Crystal	Space group	Case	Theory	Remark	Result	expt.
gamma-indium monoselenide	R3m, rhombohedral	under biaxial strain of -1.2% in the (10-10) plane	evGW0@r2SCAN	-	theoretical lowest direct bandgap 1.400 eV	unstrained InSe (rhombohedral, R3m): smallest direct gap = 1.35 eV
C6H8N2	P21/c, monoclinic	at a pressure of 6 GPa	DSH	-	theoretical lowest direct bandgap 5.497 eV	-
KPF6 (potassium hexafluorophosphate)	R-3, rhombohedral	[0001], [11-20] shear strain component = +5.4%	HISS	-	theoretical lowest direct bandgap 11.42 eV; directional harmonic mean hole mass ⟨1/mh*⟩⁻¹ 6.110 m₀	-
ZnAs2Te	R3m, rhombohedral	under biaxial strain of +0.5% in the (0001) plane	r2SCAN+D4	-	theoretical lowest direct bandgap 0.764 eV	-
Sc2S3 (scandium sesquisulfide)	Fddd, orthorhombic	at a pressure of 1.5 GPa	DD-r2SCANH	-	theoretical lowest direct bandgap 2.177 eV	Sc2S3 (Fddd) at ambient pressure: band gap = 2.8 eV
GeSc4STe6	P-3m1	-	LDA	doubtful: the gap is so narrow that the bands may be crossed or inverted	theoretical lowest direct bandgap 0.649 eV	-
SrCu2TiS4	I222, orthorhombic	at a pressure of 3 GPa	HSE06	-	theoretical lowest direct bandgap 0.999 eV	-
CuAl2S3I	Cm, monoclinic	+1.5% strain applied along the [100] axis	PBEsol	-	theoretical lowest direct bandgap 1.557 eV	-
MgScAlTe4	I-4	+1% uniaxial strain along [110], other dimensions held	HSE06	-	theoretical lowest direct bandgap 2.486 eV; elastic strain energy 0.463 meV/atom; applied uniaxial stress (σ > 0 for tension) 0.447 GPa	-
Rb4WO5	I4	on the lattice of Cs4WO5	PBEsol	-	theoretical lowest direct bandgap 2.325 eV	-
He (helium)	P63/mmc, hexagonal	at a pressure of 1.5 GPa	PBE0	-	theoretical lowest direct bandgap 22.15 eV	-
Si2H6O2S	Cmcm, orthorhombic	-	HSE06+D3	-	theoretical lowest direct bandgap 4.763 eV; directional harmonic mean hole mass ⟨1/mh*⟩⁻¹ 1.955 m₀	-